Calculated properties

formula; space group; method; mean atomic volume [Å³ per atom]
ordered Si₀.₆₂₅Ge₀.₃₇₅O₂; P1; rigid-ion Morse (force field); 12.5